[PBE+D3] fcc Cu, +1% [111] uniaxial strain: density of states within about 0.2 eV of the Fermi level = 0.294 states/eV per atom, mean Fermi velocity = 11.05 10⁵ m/s, Drude plasma energy (mean over directions) = 9.123 eV, Drude plasma energy (in the basal plane) = 9.133 eV, Drude plasma energy (along c) = 9.104 eV, resistivity times mean free path, ρλ (mean over directions) = 6.566 10⁻¹⁶ Ω m²; vs expt.: unstrained Cu (Fm-3m): plasma energy 9 eV (approximate, Drude plasma energy), plasma energy 8.4 eV (300 K, infrared Drude fit), plasma energy 9.3 eV (bulk)
[DFT-PBE] delta-AuSn: density of states within about 0.2 eV of the Fermi level = 0.317 states/eV per atom, mean Fermi velocity = 11.42 10⁵ m/s
[DFT (LDA)] Li2AuSn (F-43m): density of states within about 0.2 eV of the Fermi level = 0.242 states/eV per atom, mean Fermi velocity = 10.80 10⁵ m/s
[DFT-PBEsol] shandite-type Ni3Sn2S2 (R-3m), -0.75% biaxial strain in the (0001) plane: density of states within about 0.2 eV of the Fermi level = 0.516 states/eV per atom, energy relative to the unstrained cell = 0.814 meV/atom, mean in-plane stress, positive in tension = -1.103 GPa
[AM05] AuY (No. 221), in the MgY lattice: density of states within about 0.2 eV of the Fermi level = 0.642 states/eV per atom, mean Fermi velocity = 5.724 10⁵ m/s, Drude plasma energy (mean over directions) = 4.807 eV, resistivity times mean free path, ρλ (mean over directions) = 13.72 10⁻¹⁶ Ω m²
[DFT-PBEsol] rock salt TaC: density of states within about 0.2 eV of the Fermi level = 0.312 states/eV per atom, mean Fermi velocity = 9.634 10⁵ m/s, shear modulus (Hill average) = 229.0 GPa, Young's modulus (Hill average) = 563.0 GPa, elastic constant C11 = 775.4 GPa, elastic constant C12 = 131.6 GPa; vs expt.: shear modulus 220 GPa (B1, 300 K), Young's modulus 560 GPa, C11 595 GPa (B1, single crystal, ultrasonics), C12 150 GPa (B1, single crystal, neutron data)
[AM05] CaNi₂Si₂ (No. 139): density of states within about 0.2 eV of the Fermi level = 0.572 states/eV per atom
[DFT-PBE] IrAg (No. 187), in the IrCu lattice: density of states within about 0.2 eV of the Fermi level = 1.166 states/eV per atom, mean Fermi velocity = 3.271 10⁵ m/s